Calculated properties

Q: What does r2SCAN give for an O vacancy with added F near the interface of amorphous Al2O3 on amorphous SiO2 (2.6 Å into the amorphous Al2O3 from interface 1) (remark: one site in one model; includes a wider rearrangement of the stack; not checked against measurements)?
A: The E_b(F) at constant q = -1 (vs. free F atom, E_b > 0 means bound) is 7.42 eV and the binding energy E_b referenced to an isolated F atom, positive for a bound state, for the Fermi level at the conduction band minimum of amorphous Al2O3 is 6.74 eV.

Q: What does r2SCAN give for a near-interface V_O–F complex for SiO2 on Si0.75Ge0.25(001) pseudomorphically strained to Si (z = 5.6 Å into amorphous SiO2, with z = 0 at interface 1) (remark: one site in one model; not checked against measurements)?
A: The E_b(F) at constant q = 0 (vs. free F atom, E_b > 0 means bound) is 4.52 eV, the E_b vs. free F atom (E_F = E_V of Si0.75Ge0.25, positive when bound) is 5.00 eV, the F binding energy E_b (free-atom reference, positive if bound, E_F at Si0.75Ge0.25 midgap) is 4.72 eV and the binding energy relative to an isolated F atom with the Fermi level at the conduction band minimum of Si0.75Ge0.25 (positive = bound) is 4.52 eV.

Q: What does r2SCAN give for the oxygen-vacancy–fluorine complex near the interface of a-Al2O3-capped β-Ga2O3(-201) (z = 1.4 Å into amorphous Al2O3, with z = 0 at interface 1) (remark: one site in one model; a lower structure may be missing; not checked against measurements)?
A: The binding energy (positive if bound) relative to a free F atom (Fermi level at the VBM of β-Ga2O3) is 4.57 eV and the binding energy (positive if bound) relative to a free F atom (Fermi level at mid-gap of β-Ga2O3) is 6.08 eV.